Al6La4O16Sr (Pm) was studied in r²SCAN, where its shear modulus equals 90 GPa and its Young's modulus equals 226 GPa. Within r²SCAN+rVV10, Nb4Se8Y (P63/mmc) is found to have a shear modulus of 42 GPa and a Young's modulus of 104 GPa.